Calculated properties

compound	space group	system	functional	remark	result
diamond cubic silicon	Fd-3m	complex formed by a substitutional sulfur dopant and an oxygen interstitial defect, charge 0, Cs symmetry, local vibrational mode: the 2nd highest of 2, mostly of atoms other than the defect's O and S	DFT-r2SCAN	-	harmonic frequency ω 533 cm^-1; harmonic frequency calculated in the 64-atom host supercell with one k-point 534 cm^-1; harmonic frequency ω with the defect oxygen atom labeled as ¹⁸O instead of ¹⁶O 532 cm^-1
α-germanium telluride	-	germanium-site scandium	HSE06 + a hydrogenic model with r2SCAN's band mass	spin-orbit coupling matters here, and is left out; less sure for a partly filled d or f shell; this method missed its lab check	(+/0) CTL above the VBM 0.73 eV; donor ionization energy (+/0) 0.00 eV
Ti(0001) with 3.4×10¹⁴ F/cm² on its terrace	-	etch step *TiF2 + *F → TiF3(g) (the Ti is an adatom, and takes F from the terrace), 1.19 nm² cell	RPBE//r2SCAN+rVV10	not checked against measurements; a higher saddle may lie on the way; its electronic state is in doubt; r2SCAN+rVV10's magnetism here may be an artefact; the saddle may be that of another motion	activation barrier 0.43 eV; E_a,rev (from an intermediate) 0.38 eV
Ru(0001) with a (2×2) overlayer of 0.25 ML O in hcp hollow sites	-	(dimethylamino)trimethylsilane adsorbed, 1.01 nm² cell, gas at 10 Pa	transition-state theory on optB88-vdW//r2SCAN+rVV10	not checked against measurements	log10(θ) at adsorption-desorption equilibrium for the intact molecule, 250 °C, reactions ignored -5.0
beta-silicon nitride	-	complex formed by silicon-site magnesium and the nitrogen vacancy, on the N site with 3 Si neighbours at a mean 1.74 Å, net spin 1 μB at charge -2 and 0 μB at charge -3	DD-r2SCAN	the pair isn't bound at some charges; such values missed their lab check	spectral width of the emission at T = 0 K (h⁺ capture, initial q = -3) 0.58 eV
gaseous RuO3F2	-	name: difluorotrioxoruthenium	binary-encounter-Bethe (BEB) theory on Hartree-Fock orbitals with an ωB97M-V threshold	not checked against measurements; its ionization threshold is unsure; Hartree-Fock's electronic state may differ from DFT's; spin-contaminated	electron-impact ionization rate constant (Maxwellian EEDF, T_e = 2 eV) 1.4e-17 m³/s; electron-impact ionization rate constant (Maxwellian EEDF, T_e = 3 eV) 2.7e-16 m³/s; electron-impact ionization rate constant (Maxwellian EEDF, T_e = 5 eV) 3.5e-15 m³/s; electron-impact ionization rate constant (Maxwellian EEDF, T_e = 10 eV) 3.1e-14 m³/s
amorphous InGaZnO_x (In/Ga/Zn molar ratio 1/1/4)	-	O atom (bonded to 1 In, 1 Ga and 1 Zn; 3.40 Å from the defect) at an O vacancy (charge +2; the missing O was bonded to 2 Ga and 1 Zn; nearest metals Zn at 2.6 Å, Ga at 3.0 Å, Zn at 3.1 Å, Ga at 3.1 Å and In at 3.1 Å)	DFT-r2SCAN	such values missed their lab check; a learned potential made the glass; includes a lasting rearrangement of the glass	¹⁷O quadrupolar coupling constant C_Q 5.02 MHz; quadrupole asymmetry parameter η 0.17
bare Pt(111) slab	-	reaction Ru(tmm)(CO)3 → Ru(tmm)(CO)2* + CO* (Ru(tmm)(CO)3 = tricarbonyl(trimethylenemethane)ruthenium) at a full inhibitor layer of trimethoxy(propyl)silane (bound by Si(nPr)(OMe)3 → SiC6H15O3* + ½ H2; 1.8 per nm²), 1.67 nm² cell, gas at 10 Pa	transition-state theory on rev-vdW-DF2//r2SCAN+rVV10	not checked against measurements; from a constrained structure, not a true saddle; the inhibitors move aside, over an unknown barrier; the top may be a constrained point on the way into the layer; with estimated vibrations	activation energy for reaction out of the adsorbed state from the Arrhenius equation at 250 °C 0.02 eV; log k (base 10, k in s⁻¹) for the surface reaction from the adsorbed state at 250 °C 11.9; log10 of the back-reaction rate constant in s⁻¹ at 250 °C 11.9; log10 of the forward turnover frequency in s⁻¹ at 250 °C, neglecting the reverse reaction 1.4
zinc–iridium neutral-atom pair in isolation	-	lowest electronic state found, head-on collision, by centre-of-mass energy	scalar-relativistic CCSD(T)	not checked against measurements; lacks spin-orbit coupling, which matters here; less sure, as one determinant describes the pair poorly	distance of closest approach at 1 eV 1.956 Å; distance of closest approach at 3 eV 1.802 Å; distance of closest approach at 10 eV 1.607 Å; distance of closest approach at 30 eV 1.376 Å
Al substituting for Ru at the Σ9 (221)[1-10] symmetric tilt grain boundary in CsCl-type RuAl	-	most stable site, one antisite atom per 0.80 nm²	DFT-r2SCAN	-	minimum Al-Ru separation at the Al antisite 2.44 Å; nearest-neighbour Al-Al distance of the antisite atom 2.52 Å; Bader atomic charge, Al antisite atom 1.49 e; Voronoi atomic volume of the antisite Al atom 14.9 Å3
amorphous In-Zn oxide (In:Zn = 2:1)	-	O atom (of those within 4 Å) whose 1s level changes most at an O vacancy holding one H (charge -1; with two electrons trapped on metals)	HSE06 ΔSCF on r2SCAN geometries	not checked against measurements; a learned potential made the glass; most sites may ionize in a larger cell; some sites aren't minima in HSE06; most sites include a lasting rearrangement of the glass; most sites are probably less stable than at charge +1	site-to-site variation (1σ) in the O 1s core-level shift across 4 sites 0.39 eV
heavily P-doped 4H-SiC (P6_3mc) with 2.78% substitution on the C sublattice (1.3×10²¹ cm⁻³)	-	periodic array of neutral dopants, site beside 4 Si (hexagonal), at the undoped r2SCAN lattice, site symmetry 3m	DFT-r2SCAN	the same calculation in HSE06 missed its lab check; another form is close in energy, and other methods may prefer it	spin-orbit-induced relative change in m*_opt of the undoped host at equivalent rigid-band electron doping 0.0 %
the aqueous conversion of [La(H3SiO4)(H2O)7]²⁺ (square antiprismatic, singlet, ligand bound by 1 O, protonated at O ×3) to [La(H3SiO4)(H2O)8]²⁺ (tricapped trigonal prismatic, singlet, ligand bound by 1 O, protonated at O ×3)	-	balanced by liquid water; ligand, in any protonation state: silicate	ωB97M-V/SMD//B3LYP-D4 with 12 explicit outer waters and a learned potential's vibrations	not checked against measurements; unsure by about 10 kJ/mol	ΔG°(25 °C) 11.0 kJ/mol
fluorinated β-Ga2O3(010) with 11.6 F/nm²	-	reaction Ga(NMe2)3* → Ga vacancy + Ga(NMe2)3(g) at a top Ga atom (originally bonded to 3 F and 2 O), 1.37 nm² cell	RPBE//r2SCAN+rVV10	not checked against measurements; a state may be metastable; the surface is metastable, as it has a lower form	energy change on desorption of the etch product 2.47 eV
yttrium–xenon neutral-atom pair in isolation	-	lowest electronic state found, relative to the separate atoms	scalar-relativistic r2SCAN	not checked against measurements	interaction energy at a separation of 2.4 Å 2.402 eV; interaction energy at a separation of 2.6 Å 1.203 eV; interaction energy at a separation of 2.8 Å 0.605 eV; interaction energy at a separation of 3 Å 0.310 eV; interaction energy at a separation of 3.25 Å 0.138 eV; interaction energy at a separation of 3.5 Å 0.060 eV
quartz (silica)	P3221	complex formed by oxygen-site nitrogen and a hydrogen interstitial defect, charge +1, C1 symmetry, local vibrational mode: the only one, mainly a stretch of N-H	PBEsol at r2SCAN's lattice	-	harmonic frequency ω 3212 cm^-1
bare Cu(111) slab	-	(cyclopentadienyl)tris(dimethylamido)hafnium adsorbed on a full inhibitor layer of 2,2,6,6-tetramethyl-3,5-heptanedione (enol) (bound by Hthd → C11H19O2* + ½ H2; 1.3 per nm²), less one molecule per cell,, 1.48 nm² cell, gas at 10 Pa	transition-state theory on r2SCAN+rVV10	not checked against measurements; with estimated vibrations	log10(θ) at adsorption-desorption equilibrium for the intact molecule, 250 °C, reactions ignored -2.4
gas-phase reaction CuCp(NH3) → CuCp + NH3	-	-	PBE0-D3(BJ)	-	Cu-L bond length in the reactant (L = leaving ligand, bound through N) 1.940 Å; Wiberg-Mayer bond order to the leaving group (total) 0.39; reciprocal of the compliance constant of the bond that breaks 151 N/m; q_Bader(leaving ligand) in the reactant 0.13 e; bond snapping energy (electronic, unrelaxed fragments) 154 kJ/mol
SiCl2(CH3)2(a) → SiCl2CH3(a) + CH3(a) on the tungsten (110) surface	-	-	rev-vdW-DF2	this method missed its lab check; a lower path, on which other bonds change too, may exist	forward activation barrier from the adsorbed reactant 0.79 eV; apparent activation barrier, referenced to the gas-phase reactant 0.10 eV
niobium–palladium neutral-atom pair in isolation	-	lowest electronic state found, head-on collision, by centre-of-mass energy	scalar-relativistic r2SCAN	not checked against measurements	distance of closest approach at 1000 eV 0.684 Å; distance of closest approach at 3000 eV 0.4843 Å
amorphous InGaZnO_x (In/Ga/Zn molar ratio 2/1/1)	-	O atom (bonded to 1 In, 1 Ga and 1 Zn; 3.93 Å from the defect) at interstitial H (charge +1; as a hydroxyl; nearest metals Zn at 2.4 Å, In at 2.6 Å, Zn at 2.6 Å, Ga at 2.7 Å and In at 2.8 Å)	HSE06 on r2SCAN geometries	such values missed their lab check; a learned potential made the glass; includes a lasting rearrangement of the glass	¹⁷O quadrupolar coupling constant C_Q 6.10 MHz
Al(N(CH3)2)2I adsorbed on Al-terminated θ-CuAl2(001)	-	-	detailed balance with unit sticking on optB88-vdW//rev-vdW-DF2	the same calculation in rev-vdW-DF2 missed its lab check on binding energies	log10 k_des(200 °C) in s⁻¹ -10.2; log10 k_des(300 °C) in s⁻¹ -4.9; log10 k_des(400 °C) in s⁻¹ -1.2
Mo-terminated A15 Mo3Si(001) / 7 atomic planes of N-terminated rock-salt TiN(111) / Mo-terminated A15 Mo3Si(001) junction	-	listed from the bottom up, matched at 3:10:3 surface cells, strained by up to 3.9%, close-packed rows parallel	PBEsol + Landauer transport	the same calculation in r2SCAN missed its lab check on sharp joins of pure metals; an idealized interface; may not be converged; a lower structure may exist	resistance-area product 3.60 fΩ m²; mean electron reflectance 74.2 %; G/A (Landauer) 0.2062 ×10¹⁵ S/m²
gas-phase dissociative electron attachment e⁻ + SnCp2 → SnCp + Cp⁻	-	-	r2SCAN-D4//ωB97X-D3(BJ)	not checked against measurements	thermodynamic threshold (T = 0 K) 0.93 eV